Calculated properties

Formula	Space group	System	Method	Remark	Result
Zr$_5$NbB$_5$	C2/m	-	vdW-DF2	-	density of states within about 0.4 eV of the Fermi energy 0.522 states/eV per atom
Cu$_3$Al$_5$	C2/m	-	MS-PBEl	-	density of states within about 0.2 eV of the Fermi energy 0.321 states/eV per atom
barium trisulfide(100) slab	Aea2	10.3 Å slab	DFT-HSE06	-	E$_{surf}$ 0.25 J m-2
Ca4Mg	I4/m	(100) surface, 9.6 Å film	DFT-r2SCAN	-	E$_{surf}$ 0.62 J m-2
Cu3Au-type Pt$_3$Sn	-	Be$_\text{Pt}$ defect, 8.33% Be doping	v2-sregTM	-	density of states within about 0.4 eV of the Fermi energy 0.351 states/eV per atom
BaIrPtO$_6$	P312	-	DFT-PBEsol	doubtful: the moment doesn't fit the electron count, so bands are partly filled on this k-mesh	density of states within about 0.4 eV of the Fermi energy 0.619 states/eV per atom; spin polarization ratio near the Fermi energy 6.96 %; maximum spin magnetic moment on a single atom 0.566 Bohr magnetons
Pd$_6$Au$_5$In	Immm	-	r2SCAN+SOC	doubtful: it includes the strain energy of another functional's geometry	E$_{form}$ -0.25 eV atom⁻¹
ScGaAl$_6$N$_8$	Pm	neutral Ga$_\text{Al}$ defect (site 2 of 6), vs. pure elements, 32 atoms/cell	MS1	doubtful: it includes the strain energy of another functional's geometry	formation energy 2.04 eV
Hf6FeGe2	P31m	neutral Hf vacancy (14-fold site), 27-atom cell	TM	-	density of states within about 0.4 eV of the Fermi energy 0.878 states/eV per atom
Ti3Ni13	P-6m2	V substituting for Ti (site 1 of 2), 16.7% V	DFT-r2SCAN	-	density of states within about 0.4 eV of the Fermi energy 0.796 states/eV per atom; spin polarization ratio near the Fermi energy -46.70 %; total magnetic moment per cell 5.481 Bohr magnetons; maximum spin magnetic moment on a single atom 0.912 Bohr magnetons
AuSn$_3$Sb(010) slab	P2$_1$/c	4.5 Å slab	rev-vdW-DF2	doubtful: it includes the strain energy of another functional's geometry	E$_{surf}$ 0.40 J m-2
ZrRhAs	Pnma	(010) surface, 3.9 Å film	DFT-HSE06	-	density of states within about 0.2 eV of the Fermi energy 0.504 states/eV per atom